ZrO₂ (polar orthorhombic Pca2₁) doped with Sr on 3.12% of the cation sublattice and charge-balanced by vacancies on 1.56% of O sites, (001) film at -3% biaxial strain, one quasi-random Zr31SrO63 cell, uniform polarization reversal with the polar and spacer layers swapping roles / PBEsol (remark: the same calculation in r2SCAN+rVV10 missed its lab check; real films switch at far lower fields) / Ec,int from the path's maximum slope, forward direction: 9.0 MV/cm / Ec (intrinsic, max. path slope, backward): 7.1 MV/cm
dissociative attachment process e + SiH₃(NCO) → H + SiH₂(NCO)⁻ in the gas phase / CCSD(T)//ωB97X-D3(BJ) (remark: not checked against measurements) / thermodynamic threshold (T = 0 K): 2.00 eV
GaP [P63mc], slip by 1/3[1-100] on (0001), in the glide set / HSE06 on r2SCAN geometries (remark: not checked against measurements) / unstable stacking fault energy γ_usf with relaxation only normal to the slip plane: 1435 mJ/m² / generalized stacking fault energy (GSFE) at the end of the slip path, relaxed only normal to the fault plane: -28.3 mJ/m²
O/W(110) with 28.3 O atoms nm⁻² adsorbed on the originally clean surface, 0.85 nm² cell / RPBE//r2SCAN+rVV10 (remark: a rebuilt layer, which a real surface needn't reach; r2SCAN+rVV10 missed its lab check on level shifts) / φ: 6.55 eV / work function change relative to the unmodified surface: 1.91 eV
Cl2 adsorbed on α-cristobalite SiO2(101) with 4.9 single silanols per nm², coverage 0.61 per nm², intact / ωB97M-V//r2SCAN+rVV10 (remark: the same calculation in r2SCAN+rVV10 missed its lab check) / E_slab+ads − E_slab − E_ads,free: -0.29 eV
a-In–Ga–Zn–O with cation ratio In:Ga:Zn = 2:3:1, O atom (bonded to 1 In, 1 Ga and 1 Zn; 2.76 Å from the defect) at an O vacancy holding two H (charge 0; as two H on metals; the missing O was bonded to 1 In and 2 Ga; nearest metals Ga at 1.8 Å, In at 2.1 Å, Ga at 2.5 Å, Zn at 3.3 Å and Ga at 3.4 Å) / r2SCAN (remark: not checked against measurements; a learned potential made the glass; with the core hole its sign may differ) / initial-state O 1s core-level binding energy shift relative to the O average in the defect-free film: -0.39 eV / initial-state oxygen 1s core-electron binding energy minus that of the same atom without the defect: -0.12 eV
reaction FeBr(CO)(g) + e⁻ → Fe(CO)⁺(g) + Br⁻(g) + e⁻ / B2GP-PLYP-D3(BJ)//ωB97X-D3(BJ) (remark: not checked against measurements) / thermodynamic threshold (T = 0 K): 7.74 eV
gas-phase dissociative ionization e⁻ + ZnEt2(NHMe2) → ZnEt2⁺ + HNMe2 + 2 e⁻ / B2GP-PLYP-D3(BJ)//ωB97X-D3(BJ) (remark: not checked against measurements) / thermodynamic threshold (T = 0 K): 8.54 eV